Simulation summary

In2GaSe4, sheet
functional: PBE+D3(BJ)
ΔHf: -0.40 eV per atom

GaB2N3 (space group P3m1)
functional: r2SCAN
cell volume per atom: 7.7 A^3/atom

WTeSe (space group No. 186)
functional: LDA
ΔHf: -0.32 eV per atom

HfS2, freestanding sheet
functional: PBE+D3(BJ)
CBM depth below vacuum: 5.12 eV

BiSbSe3, freestanding sheet
functional: r2SCAN+D3(BJ)
remark: doubtful
CBM depth below vacuum: 4.86 eV

KNaTaNbO6 (space group No. 146), 1:1 superlattice
functional: RPBE
remark: doubtful
direction-averaged hole mass mh (harmonic mean): 1.750 m_e

SnBiSbTe4, sheet
functional: rev-vdW-DF2
calculated minimum direct energy gap: 0.880 eV

SiSn (space group No. 187)
functional: LDA
calculated band-gap energy: 0.17 eV

InSe, freestanding sheet
functional: LDA
remark: doubtful: it includes the strain energy of another functional's geometry
ΔHf: -0.42 eV per atom

MoTe2, sheet, two layers, turned 180°, Te over Mo
functional: LDA
ionisation energy: 5.01 eV

CsSnBrI2 perovskite (space group No. 123)
functional: LAK
direction-averaged hole mass mh (harmonic mean): 0.035 m_e

SnS2, freestanding sheet, two monolayers stacked with a 180° twist, sulfur above sulfur
functional: HSEsol
calculated minimum direct energy gap: 2.493 eV